Simulation summary

We ran PBE0-D3(BJ)//ωB97X-D3(BJ) on gaseous MoI (name: molybdenum monoiodide) (remark: not checked against measurements; includes a large, rough spin-orbit shift) and found that its first vertical ionization energy is 7.96 eV and its adiabatic IP is 7.83 eV.
We ran CCSD(T)//ωB97X-D3(BJ) on gaseous CuCl(NH3) (name: amminechlorocopper) (remark: not checked against measurements) and found that its first vertical ionization energy is 9.22 eV, its adiabatic IP is 9.25 eV, its VEA is 0.38 eV, its electron affinity (adiabatic) is 0.43 eV and its anion VDE is 0.42 eV.
We ran B2GP-PLYP-D3(BJ)//ωB97X-D3(BJ) on gaseous ReO3Cl (name: chlorotrioxorhenium) (remark: not checked against measurements; spin-contaminated) and found that its first vertical ionization energy is 12.70 eV.
We ran r2SCAN-D4//ωB97X-D3(BJ) on gaseous TaCl5(CO) (name: carbonylpentachlorotantalum) (remark: not checked against measurements) and found that its first vertical ionization energy is 10.19 eV, its adiabatic IP is 9.89 eV, its VEA is 2.17 eV, its electron affinity (adiabatic) is 2.83 eV and its anion VDE is 3.20 eV.
We ran PBE0-D3(BJ)//ωB97X-D3(BJ) on gaseous PdF3 (name: palladium trifluoride) (remark: not checked against measurements; the double hybrid and the other functionals disagree) and found that its first vertical ionization energy is 12.43 eV.
When gaseous SO2F (name: fluorodioxosulfur) is calculated with B2GP-PLYP-D3(BJ)//ωB97X-D3(BJ) (remark: not checked against measurements), the first vertical ionization energy is 11.82 eV, the adiabatic IP is 10.63 eV, the VEA is 2.96 eV and the anion VDE is 4.43 eV.
When gaseous Hf(OtBu)3 (name: tris(tert-butoxo)hafnium) is calculated with r2SCAN-D4//ωB97X-D3(BJ) (remark: not checked against measurements), the first vertical ionization energy is 6.01 eV, the adiabatic IP is 5.62 eV, the VEA is 0.22 eV, the electron affinity (adiabatic) is 0.27 eV and the anion VDE is 0.35 eV.
When gaseous InBr3(SMe2) (name: tribromo(dimethyl sulfide)indium) is calculated with PBE0-D3(BJ)//ωB97X-D3(BJ) (remark: not checked against measurements), the first vertical ionization energy is 9.56 eV, the VEA is 0.47 eV, the electron affinity (adiabatic) is 1.67 eV and the anion VDE is 2.65 eV.
We ran r2SCAN-D4//ωB97X-D3(BJ) on gaseous RuO2(OH)2 (name: dihydroxodioxoruthenium) (remark: not checked against measurements; the double hybrid and the other functionals disagree) and found that its first vertical ionization energy is 9.94 eV.
We ran PBE0-D3(BJ)//ωB97X-D3(BJ) on gaseous Co(CO)2(NO)(NCMe) (name: (acetonitrile)dicarbonyl(nitrosyl)cobalt) (remark: not checked against measurements) and found that its first vertical ionization energy is 7.48 eV and its adiabatic IP is 6.68 eV.
We ran PBE0-D3(BJ)//ωB97X-D3(BJ) on gaseous IrCp(C2H4)2 (name: (cyclopentadienyl)bis(ethylene)iridium) (remark: not checked against measurements) and found that its first vertical ionization energy is 7.46 eV and its adiabatic IP is 6.99 eV.
When gaseous Ag(OH) (name: hydroxosilver) is calculated with ωB97M-V//ωB97X-D3(BJ) (remark: not checked against measurements), the first vertical ionization energy is 9.08 eV, the adiabatic IP is 8.80 eV, the VEA is 0.93 eV, the electron affinity (adiabatic) is 1.02 eV and the anion VDE is 1.09 eV.
When gaseous Ru(N2) (name: (dinitrogen)ruthenium) is calculated with CCSD(T)//ωB97X-D3(BJ) (remark: not checked against measurements), the first vertical ionization energy is 7.17 eV, the adiabatic IP is 6.94 eV, the VEA is 1.04 eV, the electron affinity (adiabatic) is 1.16 eV and the anion VDE is 1.16 eV.
We ran CCSD(T)//ωB97X-D3(BJ) on gaseous IF (name: iodine monofluoride) (remark: not checked against measurements) and found that its first vertical ionization energy is 10.42 eV, its adiabatic IP is 10.39 eV, its VEA is 1.14 eV, its electron affinity (adiabatic) is 1.99 eV and its anion VDE is 2.95 eV.
When gaseous BF3 (name: boron trifluoride) is calculated with B2GP-PLYP-D3(BJ)//ωB97X-D3(BJ), the first vertical ionization energy is 15.74 eV and the adiabatic IP is 15.46 eV.
When gaseous GaCl(NMe3) (name: chloro(trimethylamine)gallium) is calculated with r2SCAN-D4//ωB97X-D3(BJ) (remark: not checked against measurements), the first vertical ionization energy is 8.05 eV and the adiabatic IP is 7.52 eV.